DFT results

Zr2VSi2 (P4/mbm), (100) face, film 9.9 angstroms in thickness
functional: GGA-PBEsol
density of states within about 0.2 eV of the Fermi level: 0.793 states/eV per atom
spin polarisation near the Fermi level: -7.86 %
largest spin moment on one atom: 1.453 μB

Pd3Ge4 (R-3m), (11-20) surface, 7.9 Å film
functional: GGA-PBEsol
density of states within about 0.2 eV of the Fermi level: 0.483 states/eV per atom

Ca3Cu4Si2 (C2/m), (010) face, film 8.0 angstroms in thickness
functional: HSE
density of states within about 0.2 eV of the Fermi level: 0.405 states/eV per atom

NbIr, film, in (101) orientation,, film thickness ~9 Å
functional: LDA
density of states within about 0.2 eV of the Fermi level: 0.882 states/eV per atom

Ti4VN4 (I4/m), (001) surface, 4.2 Å film
functional: r²SCAN
density of states within about 0.2 eV of the Fermi level: 0.651 states/eV per atom

RuNi5 (Pmmn), (010) surface, 11.2 Å film
functional: HISS
density of states within about 0.2 eV of the Fermi level: 0.243 states/eV per atom
spin polarisation near the Fermi level: -24.79 %
largest spin moment on one atom: 1.989 μB

Pt2NiZn (I4/mmm), (100) face, film 5.8 angstroms in thickness
functional: WC
density of states within about 0.2 eV of the Fermi level: 1.041 states/eV per atom
spin polarisation near the Fermi level: -35.54 %
largest spin moment on one atom: 0.614 μB

Y2SiS (I41/amd)
functional: MS-PBEl
density of states within about 0.2 eV of the Fermi level: 0.172 states/eV per atom

V2Pd3 (Cmcm), (110) face, film 8.9 angstroms in thickness
functional: MS-B86bl
density of states within about 0.2 eV of the Fermi level: 1.024 states/eV per atom

HfPt2, film, in (101) orientation,, ~13 Å slab cut parallel to {301} of the tetragonal parent structure, with Pd occupying the outermost Pt sites
functional: r²SCAN
density of states within about 0.2 eV of the Fermi level: 0.399 states/eV per atom

Pd2B (Pnnm), (110) face, film 6.9 angstroms in thickness
functional: MGGAC
density of states within about 0.2 eV of the Fermi level: 0.320 states/eV per atom

Ti3Pd3Ge2Si, film, in (10-10) orientation,, ≈11-Å-thick layer with the outermost Ge substituted by Sn, indices in the ordered crystal's lattice basis
functional: GGA-PBEsol
density of states within about 0.2 eV of the Fermi level: 0.857 states/eV per atom
spin polarisation near the Fermi level: 17.07 %
largest spin moment on one atom: 0.655 μB

CoNi3Cu2 (Pmn21), (100) surface, 7.4 Å film
functional: r²SCAN
density of states within about 0.2 eV of the Fermi level: 0.789 states/eV per atom
spin polarisation near the Fermi level: -61.23 %
largest spin moment on one atom: 2.138 μB

Ca2Zn3Ge (Pmc21), (110) surface, 7.6 Å film
functional: LDA
density of states within about 0.2 eV of the Fermi level: 0.596 states/eV per atom

Ta (Im-3m), (001) surface, 14.8 Å film
functional: WC
density of states within about 0.2 eV of the Fermi level: 0.997 states/eV per atom

HfTaVC2 (R3m), (11-20) face, film 9.3 angstroms in thickness
functional: HSE
density of states within about 0.2 eV of the Fermi level: 0.293 states/eV per atom

SrLaCoH6 (F-43m), (110) face, film 7.7 angstroms in thickness
functional: HSE
density of states within about 0.2 eV of the Fermi level: 0.097 states/eV per atom
spin polarisation near the Fermi level: 100 %
largest spin moment on one atom: 1.399 μB

Cu2AsSe2S (Cmc21), (010) face, film 3.7 angstroms in thickness
functional: r2SCAN+rVV10
remark: doubtful
density of states within about 0.2 eV of the Fermi level: 0.471 states/eV per atom

BaAuIn2Si (I4mm)
functional: r2SCAN+SOC
density of states within about 0.2 eV of the Fermi level: 0.309 states/eV per atom

Pd4Cu3In2 (C2/m), (010) face, film 8.1 angstroms in thickness
functional: r²SCAN
density of states within about 0.2 eV of the Fermi level: 0.401 states/eV per atom

Ir5Rh4 (Immm), (010) face, film 8.1 angstroms in thickness
functional: HISS
density of states within about 0.2 eV of the Fermi level: 0.880 states/eV per atom

Heusler MnRu2Ga, (110) face, film 6.3 angstroms in thickness
functional: GGA-PBEsol
remark: not the ground state
density of states within about 0.2 eV of the Fermi level: 0.816 states/eV per atom
spin polarisation near the Fermi level: 35.67 %
largest spin moment on one atom: 3.063 μB

NbW (Amm2), (010) face, film 9.6 angstroms in thickness
functional: SOGGA
density of states within about 0.2 eV of the Fermi level: 1.048 states/eV per atom

Ti4AuZn (P4/mmm)
functional: BLYP
density of states within about 0.2 eV of the Fermi level: 0.736 states/eV per atom